DFT results

Within DFT-HSE06, an As vacancy near the interface of In0.5Al0.5As strained in-plane to the In0.5Ga0.5As(001) lattice (5.1 Å into the In0.5Al0.5As from interface 1, at a site bonded to 2 Al + 2 In) (remark: one site in one model; this method missed its lab check) is found to have a Fermi contact coupling of 27Al at the atom carrying the most spin, charge state -2 of 273.5 MHz.
Within DFT-HSE06, an O vacancy near the interface of orthorhombic Hf0.5Zr0.5O2(100) on amorphous Al2O3 (5.1 Å into the amorphous Al2O3 from interface 2, at a site bonded to 3 Al) (remark: one site in one model; this method missed its lab check) is found to have a Fermi contact coupling of 27Al at the atom carrying the most spin, charge state +1 of 718.3 MHz.
Within DFT-HSE06, V_O near the a-ZrO2/a-Al2O3 interface (1.9 Å into the amorphous Al2O3 from interface 1, at a site bonded to 3 Al) (remark: one site in one model; this method missed its lab check) is found to have a Fermi contact coupling of 27Al at the atom carrying the most spin, charge state +1 of 422.4 MHz.